DFT results

When gaseous SnCl3(OEt) (name: trichloro(ethoxo)tin) is calculated with r2SCAN-D4//ωB97X-D3(BJ) (remark: not checked against measurements; the ion is at best metastable), the adiabatic IP is 9.57 eV.